Relaxed structures from a DFT study of SiH3Cl adsorbed on Ni/Si-terminated NiSi(111) precovered with 1.9 (EtCp) per nm²

They can include metastable forms and reference structures, such as a clean host or a free molecule. Learned potentials proposed many of the starting structures, and made any amorphous part.

A slab (C21ClH30Ni56Si65), relaxed in rev-vdW-DF2 with the first 68 atoms held:
173
Lattice="12.7812 0 0 -2.3901 12.0786 0 0 0 27.5" pbc="T T F"
Si 12.391 1.375 6
Si 5.402 4.395 6
Si 11.195 7.415 6
Si 4.207 10.434 6
Ni 7.761 0.351 6.214
Ni 0.773 3.371 6.214
Ni 6.566 6.391 6.214
Ni -0.422 9.41 6.214
Si 2.795 2.331 6.349
Si 8.588 5.351 6.349
Si 1.6 8.37 6.349
Si 7.393 11.39 6.349
Si 8.068 2.721 6.425
Si 1.08 5.741 6.425
Si 6.873 8.76 6.425
Si -0.115 11.78 6.425
Ni 10.09 1.681 6.56
Ni 3.102 4.701 6.56
Ni 8.895 7.721 6.56
Ni 1.907 10.74 6.56
Si 5.46 0.657 6.774
Si 11.253 3.677 6.774
Si 4.265 6.697 6.774
Si 10.058 9.716 6.774
Ni 4.741 2.824 7.511
Ni 10.534 5.844 7.511
Ni 3.546 8.863 7.511
Ni 9.339 11.883 7.511
Ni 1.213 1.257 7.78
Ni 7.007 4.277 7.78
Ni 0.018 7.296 7.78
Ni 5.811 10.316 7.78
Si 7.483 0.404 8.517
Si 0.494 3.424 8.517
Si 6.288 6.443 8.517
Si -0.701 9.463 8.517
Ni 8.646 2.4 8.731
Ni 1.658 5.42 8.731
Ni 7.451 8.439 8.731
Ni 0.463 11.459 8.731
Si 10.668 1.36 8.866
Si 3.16 1.75 8.942
Si 3.68 4.379 8.866
Si 8.953 4.77 8.942
Si 9.473 7.399 8.866
Si 1.965 7.789 8.942
Si 2.485 10.419 8.866
Si 7.758 10.809 8.942
Ni 5.182 0.71 9.077
Ni 10.975 3.73 9.077
Ni 3.987 6.749 9.077
Ni 9.78 9.769 9.077
Si 6.345 2.706 9.291
Si -0.643 5.725 9.291
Si 5.15 8.745 9.291
Si -1.838 11.765 9.291
Ni -0.167 1.853 10.028
Ni 5.627 4.873 10.028
Ni -1.362 7.892 10.028
Ni 4.432 10.912 10.028
Ni 9.087 0.286 10.296
Ni 2.099 3.305 10.296
Ni 7.892 6.325 10.296
Ni 0.903 9.345 10.296
Si 8.368 2.453 11.033
Si 1.38 5.472 11.033
Si 7.173 8.492 11.033
Si 0.185 11.512 11.033
Ni 3.735 1.419 11.218
Ni 9.54 4.465 11.277
Ni 2.535 7.493 11.266
Ni 8.343 10.514 11.256
Si 5.761 0.376 11.387
Si 11.555 3.379 11.406
Si 4.535 6.412 11.409
Si 9.835 6.832 11.411
Si 10.343 9.451 11.4
Si 2.869 9.82 11.428
Si 11.045 0.77 11.475
Si 4.047 3.784 11.46
Ni 6.072 2.721 11.578
Ni -0.933 5.735 11.552
Ni 4.889 8.765 11.576
Ni -2.087 11.811 11.613
Si 7.254 4.735 11.729
Si 6.074 10.778 11.736
Si 1.453 1.748 11.798
Si 0.26 7.74 11.826
Ni 7.644 0.893 12.607
Ni 0.72 3.899 12.562
Ni 6.424 6.934 12.609
Ni -0.548 9.935 12.63
Ni 9.955 2.334 12.835
Ni 2.965 5.343 12.832
Ni 8.717 8.36 12.796
Ni 1.784 11.366 12.759
Si 3.708 1.383 13.57
Ni 10.275 6.39 13.6
Si 8.015 10.437 13.65
Ni 11.568 0.413 13.715
Ni 4.638 3.438 13.7
Si 9.121 4.365 13.654
Si 2.237 7.415 13.661
Ni 3.401 9.438 13.656
Ni 6.847 4.711 13.873
Si -0.53 5.354 13.915
Ni 5.691 10.75 13.881
Si 6.778 2.508 14.042
Si 11.874 2.845 13.994
Ni -0.094 7.608 14.044
Si 5.549 8.549 14.035
Si 10.633 8.67 13.954
Si 3.652 11.739 14.045
Ni 1.077 1.724 14.087
Si 4.836 5.747 14.073
Si -1.568 11.477 14.089
Si 9.311 0.644 14.241
Si 2.425 3.581 14.16
Si 8.078 6.697 14.24
Si 1.159 9.722 14.209
H 2.237 0.692 14.433
C 6.207 0.407 15.846
C 7.126 1.655 15.755
C 5.914 7.731 15.763
C 10.827 9.293 15.771
C -1.102 10.593 15.766
C 4.999 6.484 15.876
C 0.373 10.107 15.938
C 8.565 1.103 15.978
C 7.352 7.174 15.98
H 5.222 0.628 16.288
Si 0.966 2.297 16.312
H 4.007 6.699 16.3
C -1.022 8.232 16.306
H 9.874 9.392 16.316
H 9.221 1.82 16.498
H 1.16 6.001 16.478
H 8.011 7.899 16.484
C 0.25 8.706 16.478
H 6.877 2.378 16.553
H 8.982 4.848 16.604
H -1.369 7.248 16.623
H 2.324 8.251 16.578
H 5.678 8.464 16.555
H 0.984 10.784 16.556
H 7.818 10.859 16.594
H -1.371 11.25 16.613
C 4.654 11.495 16.601
C 5.83 5.507 16.653
C 7.127 5.887 16.739
C 5.951 11.877 16.705
H 0.548 3.665 16.761
H 5.425 4.571 17.049
H 4.256 10.55 16.981
H 0.064 1.35 17.05
C 1.405 8.048 17.165
Cl 2.811 1.937 17.34
C 8.25 5.14 17.386
C 1.26 6.553 17.426
C 7.066 11.129 17.365
H 7.865 4.203 17.822
H 6.678 10.182 17.775
H 2.139 6.158 17.956
H 0.374 6.331 18.039
H 9.424 6.871 18.04
H 10.631 0.761 18.063
H 1.556 8.593 18.118
C 8.988 5.952 18.46
C 7.771 11.931 18.467
H 9.808 5.363 18.897
H 8.565 11.33 18.934
H 9.451 0.152 19.252
H 8.305 6.244 19.271

A slab (C21ClH30Ni56Si65), relaxed in rev-vdW-DF2 with the first 68 atoms held:
173
Lattice="12.7812 0 0 -2.3901 12.0786 0 0 0 27.5" pbc="T T F"
Si 12.391 1.375 6
Si 5.402 4.395 6
Si 11.195 7.415 6
Si 4.207 10.434 6
Ni 7.761 0.351 6.214
Ni 0.773 3.371 6.214
Ni 6.566 6.391 6.214
Ni -0.422 9.41 6.214
Si 2.795 2.331 6.349
Si 8.588 5.351 6.349
Si 1.6 8.37 6.349
Si 7.393 11.39 6.349
Si 8.068 2.721 6.425
Si 1.08 5.741 6.425
Si 6.873 8.76 6.425
Si -0.115 11.78 6.425
Ni 10.09 1.681 6.56
Ni 3.102 4.701 6.56
Ni 8.895 7.721 6.56
Ni 1.907 10.74 6.56
Si 5.46 0.657 6.774
Si 11.253 3.677 6.774
Si 4.265 6.697 6.774
Si 10.058 9.716 6.774
Ni 4.741 2.824 7.511
Ni 10.534 5.844 7.511
Ni 3.546 8.863 7.511
Ni 9.339 11.883 7.511
Ni 1.213 1.257 7.78
Ni 7.007 4.277 7.78
Ni 0.018 7.296 7.78
Ni 5.811 10.316 7.78
Si 7.483 0.404 8.517
Si 0.494 3.424 8.517
Si 6.288 6.443 8.517
Si -0.701 9.463 8.517
Ni 8.646 2.4 8.731
Ni 1.658 5.42 8.731
Ni 7.451 8.439 8.731
Ni 0.463 11.459 8.731
Si 10.668 1.36 8.866
Si 3.16 1.75 8.942
Si 3.68 4.379 8.866
Si 8.953 4.77 8.942
Si 9.473 7.399 8.866
Si 1.965 7.789 8.942
Si 2.485 10.419 8.866
Si 7.758 10.809 8.942
Ni 5.182 0.71 9.077
Ni 10.975 3.73 9.077
Ni 3.987 6.749 9.077
Ni 9.78 9.769 9.077
Si 6.345 2.706 9.291
Si -0.643 5.725 9.291
Si 5.15 8.745 9.291
Si -1.838 11.765 9.291
Ni -0.167 1.853 10.028
Ni 5.627 4.873 10.028
Ni -1.362 7.892 10.028
Ni 4.432 10.912 10.028
Ni 9.087 0.286 10.296
Ni 2.099 3.305 10.296
Ni 7.892 6.325 10.296
Ni 0.903 9.345 10.296
Si 8.368 2.453 11.033
Si 1.38 5.472 11.033
Si 7.173 8.492 11.033
Si 0.185 11.512 11.033
Ni 3.739 1.426 11.203
Ni 9.545 4.47 11.268
Ni 2.544 7.5 11.263
Ni 8.332 10.515 11.257
Si 5.754 0.384 11.386
Si 11.582 3.405 11.397
Si 4.546 6.416 11.402
Si 9.832 6.837 11.424
Si 10.336 9.447 11.404
Si 2.86 9.835 11.433
Si 11.046 0.776 11.453
Si 4.045 3.773 11.473
Ni 6.08 2.725 11.576
Ni -0.93 5.753 11.555
Ni 4.885 8.766 11.57
Ni -2.098 11.8 11.586
Si 7.256 4.736 11.729
Si 1.458 1.743 11.843
Si 0.271 7.74 11.792
Si 6.062 10.784 11.799
Ni 7.651 0.896 12.614
Ni 0.746 3.91 12.598
Ni 6.434 6.939 12.606
Ni -0.541 9.93 12.604
Ni 9.966 2.365 12.797
Ni 2.969 5.361 12.802
Ni 8.726 8.382 12.807
Ni 1.746 11.39 12.781
Si 3.502 1.399 13.566
Si 9.147 4.39 13.647
Ni 10.288 6.424 13.619
Ni 3.398 9.444 13.64
Si 8.036 10.465 13.649
Ni 11.592 0.433 13.675
Ni 4.653 3.406 13.693
Si 2.233 7.416 13.662
Ni 6.867 4.713 13.879
Si -0.53 5.366 13.929
Si 11.884 2.837 13.953
Ni -0.098 7.616 13.976
Si 5.563 8.568 14.017
Si 10.647 8.702 13.982
Ni 5.71 10.791 13.998
Si -1.483 11.555 14.011
Si 3.638 11.774 13.967
Ni 1.141 1.77 14.149
Si 6.794 2.511 14.059
Si 4.841 5.722 14.05
Si 9.361 0.708 14.215
Si 8.086 6.711 14.238
Si 1.151 9.709 14.208
Si 2.476 3.72 14.281
H 1.645 1.22 15.474
C 5.899 7.72 15.744
C -1.083 10.679 15.716
C 6.257 0.356 15.773
C 7.159 1.625 15.759
C 4.992 6.466 15.848
C 10.832 9.392 15.782
C 0.376 10.18 15.926
C 8.612 1.103 15.953
C 7.341 7.176 15.972
H 5.316 0.491 16.33
Si 1.048 2.71 16.302
H 0.36 4.047 16.332
H 3.997 6.674 16.269
H 9.861 9.548 16.28
C 4.772 11.347 16.298
C -1.052 8.378 16.443
H 7.993 7.903 16.483
H 5.648 8.437 16.547
H 1.007 10.896 16.48
H -1.362 11.376 16.526
C 6.062 11.775 16.467
H 9.256 1.754 16.563
H 6.89 2.313 16.58
H 9 4.882 16.607
C 5.829 5.495 16.629
H 2.274 8.307 16.621
C 0.221 8.839 16.591
H 4.398 10.37 16.61
H 8.132 11.28 16.631
C 7.123 5.884 16.725
H 1.017 6.118 16.754
H -1.408 7.404 16.782
H 5.43 4.555 17.018
H 7.025 9.972 17.111
H 2.238 2.712 17.211
C 7.183 11.061 17.154
C 1.383 8.193 17.273
C 8.248 5.146 17.379
Cl 12.411 1.577 17.476
C 1.196 6.729 17.652
H 7.872 4.195 17.791
H 9.368 6.891 18.087
H 2.091 6.335 18.156
H 1.616 8.8 18.171
H 0.341 6.59 18.331
C 8.949 5.953 18.481
C 7.307 11.51 18.62
H 9.847 0.518 18.692
H 9.777 5.374 18.916
H 8.171 11.023 19.096
H 6.402 11.247 19.187
H 8.247 6.212 19.288

A slab (C21ClH30Ni56Si65), relaxed in rev-vdW-DF2 with the first 68 atoms held:
173
Lattice="12.7812 0 0 -2.3901 12.0786 0 0 0 27.5" pbc="T T F"
Si 12.391 1.375 6
Si 5.402 4.395 6
Si 11.195 7.415 6
Si 4.207 10.434 6
Ni 7.761 0.351 6.214
Ni 0.773 3.371 6.214
Ni 6.566 6.391 6.214
Ni -0.422 9.41 6.214
Si 2.795 2.331 6.349
Si 8.588 5.351 6.349
Si 1.6 8.37 6.349
Si 7.393 11.39 6.349
Si 8.068 2.721 6.425
Si 1.08 5.741 6.425
Si 6.873 8.76 6.425
Si -0.115 11.78 6.425
Ni 10.09 1.681 6.56
Ni 3.102 4.701 6.56
Ni 8.895 7.721 6.56
Ni 1.907 10.74 6.56
Si 5.46 0.657 6.774
Si 11.253 3.677 6.774
Si 4.265 6.697 6.774
Si 10.058 9.716 6.774
Ni 4.741 2.824 7.511
Ni 10.534 5.844 7.511
Ni 3.546 8.863 7.511
Ni 9.339 11.883 7.511
Ni 1.213 1.257 7.78
Ni 7.007 4.277 7.78
Ni 0.018 7.296 7.78
Ni 5.811 10.316 7.78
Si 7.483 0.404 8.517
Si 0.494 3.424 8.517
Si 6.288 6.443 8.517
Si -0.701 9.463 8.517
Ni 8.646 2.4 8.731
Ni 1.658 5.42 8.731
Ni 7.451 8.439 8.731
Ni 0.463 11.459 8.731
Si 10.668 1.36 8.866
Si 3.16 1.75 8.942
Si 3.68 4.379 8.866
Si 8.953 4.77 8.942
Si 9.473 7.399 8.866
Si 1.965 7.789 8.942
Si 2.485 10.419 8.866
Si 7.758 10.809 8.942
Ni 5.182 0.71 9.077
Ni 10.975 3.73 9.077
Ni 3.987 6.749 9.077
Ni 9.78 9.769 9.077
Si 6.345 2.706 9.291
Si -0.643 5.725 9.291
Si 5.15 8.745 9.291
Si -1.838 11.765 9.291
Ni -0.167 1.853 10.028
Ni 5.627 4.873 10.028
Ni -1.362 7.892 10.028
Ni 4.432 10.912 10.028
Ni 9.087 0.286 10.296
Ni 2.099 3.305 10.296
Ni 7.892 6.325 10.296
Ni 0.903 9.345 10.296
Si 8.368 2.453 11.033
Si 1.38 5.472 11.033
Si 7.173 8.492 11.033
Si 0.185 11.512 11.033
Ni 3.739 1.427 11.203
Ni 9.545 4.47 11.269
Ni 2.543 7.5 11.263
Ni 8.332 10.515 11.258
Si 5.755 0.385 11.385
Si 11.581 3.405 11.398
Si 4.546 6.416 11.402
Si 9.832 6.837 11.422
Si 10.336 9.448 11.402
Si 2.86 9.835 11.432
Si 11.046 0.776 11.454
Si 4.045 3.773 11.472
Ni 6.079 2.726 11.576
Ni -0.931 5.752 11.554
Ni 4.885 8.766 11.569
Ni -2.098 11.8 11.586
Si 7.257 4.736 11.729
Si 1.458 1.743 11.844
Si 0.27 7.74 11.798
Si 6.062 10.784 11.799
Ni 7.651 0.897 12.614
Ni 0.746 3.911 12.598
Ni 6.433 6.94 12.606
Ni -0.541 9.93 12.604
Ni 9.966 2.364 12.799
Ni 2.968 5.361 12.802
Ni 8.724 8.382 12.806
Ni 1.747 11.392 12.779
Si 3.502 1.4 13.565
Si 9.147 4.389 13.647
Ni 10.287 6.424 13.617
Ni 3.399 9.445 13.639
Ni 11.591 0.432 13.678
Ni 4.651 3.408 13.693
Si 2.234 7.418 13.662
Si 8.034 10.464 13.651
Ni 6.866 4.713 13.877
Si -0.528 5.369 13.926
Si 11.883 2.837 13.954
Si 4.84 5.723 14.05
Ni -0.097 7.62 13.987
Si 5.563 8.569 14.018
Si 10.645 8.703 13.976
Ni 5.709 10.791 13.997
Si -1.485 11.553 14.013
Si 3.638 11.775 13.967
Ni 1.141 1.769 14.149
Si 6.792 2.511 14.057
Si 9.359 0.709 14.218
Si 8.085 6.711 14.237
Si 1.155 9.715 14.206
Si 2.475 3.72 14.281
H 1.649 1.218 15.473
C 5.9 7.719 15.745
C -1.082 10.675 15.717
C 6.252 0.358 15.773
C 7.154 1.628 15.759
C 4.993 6.466 15.848
C 10.835 9.386 15.776
C 0.379 10.179 15.925
C 8.607 1.106 15.955
C 7.342 7.174 15.972
H 5.309 0.494 16.326
Si 1.047 2.704 16.304
H 0.355 4.038 16.339
H 3.998 6.674 16.271
H 9.868 9.536 16.284
C 4.765 11.352 16.305
C -1.043 8.365 16.42
H 7.995 7.9 16.485
H 5.65 8.437 16.548
H 1.008 10.89 16.486
H -1.363 11.369 16.529
C 6.054 11.781 16.475
H 9.25 1.759 16.564
H 6.884 2.316 16.578
H 8.99 4.86 16.592
C 5.829 5.494 16.628
H 2.287 8.316 16.615
C 0.228 8.829 16.573
H 4.39 10.375 16.618
H 8.123 11.281 16.647
C 7.123 5.881 16.723
H 1.053 6.114 16.707
H -1.396 7.388 16.753
H 5.43 4.554 17.017
H 7.012 9.98 17.137
H 2.24 2.708 17.21
C 7.172 11.069 17.17
C 1.391 8.185 17.257
C 8.248 5.137 17.37
Cl 12.418 1.564 17.479
C 1.214 6.715 17.615
H 7.868 4.191 17.791
H 2.105 6.323 18.127
H 9.397 6.871 18.053
H 1.608 8.783 18.164
H 0.35 6.559 18.279
C 8.97 5.942 18.459
C 7.294 11.532 18.632
H 9.837 0.54 18.693
H 9.795 5.356 18.89
H 8.153 11.047 19.116
H 6.385 11.279 19.198
H 8.281 6.216 19.271

A slab (C21ClH30Ni56Si65), relaxed in rev-vdW-DF2 with the first 68 atoms held:
173
Lattice="12.7812 0 0 -2.3901 12.0786 0 0 0 27.5" pbc="T T F"
Si 12.391 1.375 6
Si 5.402 4.395 6
Si 11.195 7.415 6
Si 4.207 10.434 6
Ni 7.761 0.351 6.214
Ni 0.773 3.371 6.214
Ni 6.566 6.391 6.214
Ni -0.422 9.41 6.214
Si 2.795 2.331 6.349
Si 8.588 5.351 6.349
Si 1.6 8.37 6.349
Si 7.393 11.39 6.349
Si 8.068 2.721 6.425
Si 1.08 5.741 6.425
Si 6.873 8.76 6.425
Si -0.115 11.78 6.425
Ni 10.09 1.681 6.56
Ni 3.102 4.701 6.56
Ni 8.895 7.721 6.56
Ni 1.907 10.74 6.56
Si 5.46 0.657 6.774
Si 11.253 3.677 6.774
Si 4.265 6.697 6.774
Si 10.058 9.716 6.774
Ni 4.741 2.824 7.511
Ni 10.534 5.844 7.511
Ni 3.546 8.863 7.511
Ni 9.339 11.883 7.511
Ni 1.213 1.257 7.78
Ni 7.007 4.277 7.78
Ni 0.018 7.296 7.78
Ni 5.811 10.316 7.78
Si 7.483 0.404 8.517
Si 0.494 3.424 8.517
Si 6.288 6.443 8.517
Si -0.701 9.463 8.517
Ni 8.646 2.4 8.731
Ni 1.658 5.42 8.731
Ni 7.451 8.439 8.731
Ni 0.463 11.459 8.731
Si 10.668 1.36 8.866
Si 3.16 1.75 8.942
Si 3.68 4.379 8.866
Si 8.953 4.77 8.942
Si 9.473 7.399 8.866
Si 1.965 7.789 8.942
Si 2.485 10.419 8.866
Si 7.758 10.809 8.942
Ni 5.182 0.71 9.077
Ni 10.975 3.73 9.077
Ni 3.987 6.749 9.077
Ni 9.78 9.769 9.077
Si 6.345 2.706 9.291
Si -0.643 5.725 9.291
Si 5.15 8.745 9.291
Si -1.838 11.765 9.291
Ni -0.167 1.853 10.028
Ni 5.627 4.873 10.028
Ni -1.362 7.892 10.028
Ni 4.432 10.912 10.028
Ni 9.087 0.286 10.296
Ni 2.099 3.305 10.296
Ni 7.892 6.325 10.296
Ni 0.903 9.345 10.296
Si 8.368 2.453 11.033
Si 1.38 5.472 11.033
Si 7.173 8.492 11.033
Si 0.185 11.512 11.033
Ni 3.744 1.443 11.244
Ni 9.528 4.449 11.246
Ni 2.547 7.484 11.271
Ni 8.338 10.513 11.262
Si 5.745 0.383 11.414
Si 11.044 0.762 11.443
Si 11.524 3.378 11.419
Si 4.558 6.394 11.417
Si 10.322 9.417 11.419
Si 2.843 9.855 11.423
Si 4.057 3.78 11.503
Si 9.842 6.794 11.458
Ni 6.085 2.734 11.603
Ni -0.907 5.729 11.565
Ni 4.858 8.765 11.563
Ni -2.102 11.777 11.573
Si 1.479 1.71 11.728
Si 0.263 7.751 11.73
Si 7.239 4.753 11.768
Si 6.066 10.755 11.765
Ni 6.491 6.923 12.536
Ni 7.651 0.857 12.608
Ni 0.651 3.894 12.595
Ni -0.564 9.941 12.603
Ni 9.926 2.283 12.815
Ni 2.956 5.362 12.829
Ni 8.746 8.328 12.838
Ni 1.741 11.399 12.81
Si 3.421 1.395 13.645
Si 2.145 7.394 13.649
Ni 3.278 9.437 13.622
Ni 11.573 0.341 13.653
Ni 4.612 3.447 13.737
Si 9.2 4.311 13.651
Ni 10.411 6.364 13.667
Si 8.012 10.387 13.667
Ni 1.083 1.674 13.864
Ni 6.865 4.746 13.949
Ni -0.141 7.707 13.877
Si 5.208 8.327 13.943
Ni 5.666 10.57 13.925
Si 11.822 2.65 14.039
Si -0.21 5.5 14.024
Si 4.892 5.837 14.038
Si -1.445 11.55 14.03
Si 3.669 11.719 13.991
Si 6.821 2.527 14.05
Si 10.618 8.703 14.052
Si 9.328 0.557 14.222
Si 2.34 3.65 14.219
Si 8.195 6.544 14.159
Si 1.083 9.719 14.231
C 7.145 1.606 15.737
C 0.145 4.654 15.738
C 6.207 0.368 15.793
C 12 3.41 15.837
C -1.097 10.71 15.752
C 10.785 9.448 15.851
C 8.573 1.019 15.954
C 1.582 4.095 15.955
C 0.348 10.174 15.972
H 5.22 0.59 16.228
H 11.016 3.638 16.278
H 9.794 9.647 16.288
H 3.009 1.476 16.464
H 9.24 1.71 16.493
H 2.239 4.809 16.476
H -0.094 5.378 16.538
H 0.997 10.902 16.486
C 4.631 11.421 16.529
H 6.904 2.305 16.561
C 0.054 2.421 16.598
H 2.066 7.959 16.623
C -1.148 8.473 16.614
H 7.829 10.82 16.569
H -1.351 11.432 16.55
C 1.355 2.793 16.685
C 0.142 8.873 16.712
C 5.933 11.782 16.651
H 4.222 10.47 16.877
H 12.437 1.477 16.979
H 8.837 4.513 17.025
H 11.241 7.529 17.001
H 6.412 4.841 17.245
C 2.476 1.999 17.286
C 7.025 11.003 17.31
H 4.018 3.542 17.389
C 1.271 8.151 17.374
Cl 8.013 7.263 17.556
H 6.642 10.014 17.609
H 0.924 7.165 17.726
Si 7.752 5.208 17.77
H 2.055 1.208 17.93
C 3.502 2.835 18.058
H 10.45 0.619 18.236
H 2.26 9.916 18.217
H 4.267 2.186 18.509
C 1.883 8.935 18.544
C 7.636 11.723 18.521
H 3.025 3.412 18.865
H 2.725 8.383 18.985
H 8.445 11.121 18.96
H 7.855 4.92 19.228
H 1.135 9.11 19.332
H 6.878 11.899 19.298

A slab (C21ClH30Ni56Si65), relaxed in rev-vdW-DF2 with the first 68 atoms held:
173
Lattice="12.7812 0 0 -2.3901 12.0786 0 0 0 27.5" pbc="T T F"
Si 12.391 1.375 6
Si 5.402 4.395 6
Si 11.195 7.415 6
Si 4.207 10.434 6
Ni 7.761 0.351 6.214
Ni 0.773 3.371 6.214
Ni 6.566 6.391 6.214
Ni -0.422 9.41 6.214
Si 2.795 2.331 6.349
Si 8.588 5.351 6.349
Si 1.6 8.37 6.349
Si 7.393 11.39 6.349
Si 8.068 2.721 6.425
Si 1.08 5.741 6.425
Si 6.873 8.76 6.425
Si -0.115 11.78 6.425
Ni 10.09 1.681 6.56
Ni 3.102 4.701 6.56
Ni 8.895 7.721 6.56
Ni 1.907 10.74 6.56
Si 5.46 0.657 6.774
Si 11.253 3.677 6.774
Si 4.265 6.697 6.774
Si 10.058 9.716 6.774
Ni 4.741 2.824 7.511
Ni 10.534 5.844 7.511
Ni 3.546 8.863 7.511
Ni 9.339 11.883 7.511
Ni 1.213 1.257 7.78
Ni 7.007 4.277 7.78
Ni 0.018 7.296 7.78
Ni 5.811 10.316 7.78
Si 7.483 0.404 8.517
Si 0.494 3.424 8.517
Si 6.288 6.443 8.517
Si -0.701 9.463 8.517
Ni 8.646 2.4 8.731
Ni 1.658 5.42 8.731
Ni 7.451 8.439 8.731
Ni 0.463 11.459 8.731
Si 10.668 1.36 8.866
Si 3.16 1.75 8.942
Si 3.68 4.379 8.866
Si 8.953 4.77 8.942
Si 9.473 7.399 8.866
Si 1.965 7.789 8.942
Si 2.485 10.419 8.866
Si 7.758 10.809 8.942
Ni 5.182 0.71 9.077
Ni 10.975 3.73 9.077
Ni 3.987 6.749 9.077
Ni 9.78 9.769 9.077
Si 6.345 2.706 9.291
Si -0.643 5.725 9.291
Si 5.15 8.745 9.291
Si -1.838 11.765 9.291
Ni -0.167 1.853 10.028
Ni 5.627 4.873 10.028
Ni -1.362 7.892 10.028
Ni 4.432 10.912 10.028
Ni 9.087 0.286 10.296
Ni 2.099 3.305 10.296
Ni 7.892 6.325 10.296
Ni 0.903 9.345 10.296
Si 8.368 2.453 11.033
Si 1.38 5.472 11.033
Si 7.173 8.492 11.033
Si 0.185 11.512 11.033
Ni 3.734 1.426 11.237
Ni 8.341 10.503 11.245
Ni 9.537 4.466 11.272
Ni 2.543 7.494 11.262
Si 5.734 0.363 11.415
Si 11.548 3.375 11.417
Si 4.526 6.396 11.419
Si 9.83 6.836 11.421
Si 10.343 9.444 11.412
Si 2.861 9.824 11.441
Si 11.045 0.76 11.505
Si 4.044 3.77 11.469
Ni 6.081 2.713 11.566
Ni -0.937 5.744 11.558
Ni 4.886 8.758 11.572
Ni -2.097 11.795 11.603
Si 7.252 4.731 11.727
Si 6.077 10.77 11.728
Si 1.447 1.737 11.774
Si 0.271 7.735 11.778
Ni 0.703 3.903 12.537
Ni 7.639 0.877 12.596
Ni 6.423 6.922 12.601
Ni -0.531 9.919 12.607
Ni 9.946 2.343 12.831
Ni 2.95 5.306 12.843
Ni 8.726 8.377 12.809
Ni 1.745 11.356 12.807
Si 3.408 1.309 13.643
Si 9.132 4.375 13.649
Ni 10.268 6.417 13.617
Ni 3.394 9.405 13.649
Si 8.02 10.455 13.647
Ni 11.602 0.429 13.74
Ni 4.615 3.354 13.676
Si 2.223 7.374 13.662
Ni 6.847 4.689 13.871
Si -0.576 5.314 13.927
Ni -0.12 7.563 13.949
Ni 5.682 10.735 13.864
Ni 1.077 1.731 13.954
Si 6.773 2.484 14.025
Si 11.883 2.819 14.036
Si 5.547 8.533 14.027
Si 10.656 8.704 13.977
Si 3.64 11.715 14.037
Si 4.826 5.686 14.052
Si -1.361 11.59 14.057
Si 9.327 0.631 14.222
Si 2.396 3.542 14.22
Si 8.07 6.696 14.231
Si 1.154 9.637 14.209
C 7.13 1.637 15.738
C -1.031 10.655 15.738
C 6.202 0.396 15.835
C 5.89 7.692 15.751
C 10.826 9.407 15.781
C 4.988 6.433 15.851
C 0.402 10.081 15.942
C 8.565 1.076 15.958
C 7.333 7.153 15.972
H 9.849 9.604 16.249
H 5.216 0.63 16.266
H 3.994 6.636 16.279
H 9.224 1.789 16.479
H 6.889 2.361 16.538
H 7.983 7.882 16.483
C -1.118 8.36 16.466
H 5.638 8.417 16.547
H 7.625 10.571 16.479
H 1.073 10.761 16.493
H 9.023 4.9 16.612
C 5.831 5.461 16.625
H 2.19 8.069 16.59
C 0.179 8.744 16.602
H -1.276 11.354 16.559
C 4.641 11.486 16.601
C 7.123 5.857 16.72
H 0.772 5.971 16.731
C 5.943 11.854 16.69
H 11.259 7.4 16.793
H 5.439 4.516 17.011
H 4.238 10.544 16.985
C 1.306 8.012 17.258
C 7.06 11.062 17.3
C 8.251 5.127 17.376
H 10.965 0.547 17.492
Cl 2.83 1.594 17.609
C 1.021 6.559 17.628
H 7.89 4.158 17.759
H 6.635 10.248 17.911
H 1.899 6.096 18.103
H 9.307 6.884 18.15
C 8.049 11.893 18.124
H 1.602 8.588 18.157
H 0.178 6.48 18.331
C 8.909 5.924 18.511
H 8.811 11.243 18.581
H 2.237 11.723 18.799
H 9.929 0.361 18.932
H 9.746 5.359 18.948
H -0.14 11.199 19.024
Si 3.274 0.2 19.075
H 8.185 6.141 19.311
H 3.251 0.879 20.398
